First-principles data

Crystal, Symmetry, Case, Method, Result
intermetallic ScMg₂Ni, Cmcm, (010) surface plane, RPBE, Ead of H using RPBE -0.63 eV
Ba4CaCu2O6(CO3), Amm2, (010) surface, r2SCAN+U+rVV10, E_vac − E_VBM 2.8 eV